Calculated properties

N12 run on Tl2Al3P3S3 in Pmm2, orthorhombic finished: mean electron mass = 0.25 electron masses
r2SCAN meta-GGA run on ordered AlAs0.5Sb0.5 in Aem2, orthorhombic (remark: doubtful) finished: mean electron mass = 0.32 electron masses
HSE06 hybrid DFT run on zinc-blende BeS in F-43m finished: mean electron mass = 0.35 electron masses
PBEsol+D3(BJ) run on Li2CdSnS4 in I-42m finished: mean electron mass = 0.24 electron masses